DFT results

With HSE06, we obtain for C on Si's site next to Sb on Si's site in diamond cubic Si (space group Fd-3m) (charge 0, spin 1/2, about C3v symmetry, nucleus: Si with 4 Si at 2.35 to 2.37 Å, 5.63 Å from the atom with the most spin, mean of 3 alike) (remark: the isotropic part lacks core polarization) a principal ²⁹Si hyperfine value (smallest in size) of -19.4 MHz, a principal ²⁹Si hyperfine value (middle in size) of -19.7 MHz and a principal ²⁹Si hyperfine value (largest in size) of -22.1 MHz.

With HSE06, we obtain for Zn on Si's site in α-quartz SiO2 (space group P3221) (charge -1, spin 1/2, about C2 symmetry, nucleus: Si with 4 O at 1.60 to 1.61 Å, 4.1 Å from the atom with the most spin, mean of 2 alike) (remark: the isotropic part lacks core polarization) a principal ²⁹Si hyperfine value (smallest in size) of -0.54 MHz, a principal ²⁹Si hyperfine value (middle in size) of -0.56 MHz and a principal ²⁹Si hyperfine value (largest in size) of -1.28 MHz.

Calculations on a B-on-Si substitution neighboring H in an interstitial position in β-N4Si3 (charge -1, spin 1/2, about C1 symmetry, nucleus: Si with 4 N at 1.73 to 1.76 Å, 2.57 Å from the atom with the most spin) with HSE06 (remark: this charge is never the stable one; the isotropic part lacks core polarization) yield a principal ²⁹Si hyperfine value (smallest in size) of -2.64 MHz, a principal ²⁹Si hyperfine value (middle in size) of -2.69 MHz and a principal ²⁹Si hyperfine value (largest in size) of -3.87 MHz.

Calculations on a W-on-Si substitution in 4H-CSi (4H polytype, charge -1, spin 3/2, on the hexagonal site of Si, about C3v symmetry, nucleus: Si with 4 C at 1.85 to 1.90 Å, 3.05 Å from the atom with the most spin, mean of 3 alike) with HSE06 (remark: the isotropic part lacks core polarization) yield a principal ²⁹Si hyperfine value (smallest in size) of -22.2 MHz, a principal ²⁹Si hyperfine value (middle in size) of -23.7 MHz and a principal ²⁹Si hyperfine value (largest in size) of -24.9 MHz.